Simulation summary

the reaction Rh(CH2CHCHCH2)(Cp)* → Rh(cyclo[CCHCHCHCH])(CH2CHCHCH2)* + H* on Rh(111) was studied in rev-vdW-DF2 (remark: this method missed its lab check; an adsorbate's ring lies on the surface, and has nearly left its metal), where its activation barrier relative to the adsorbed reactant equals 0.54 eV.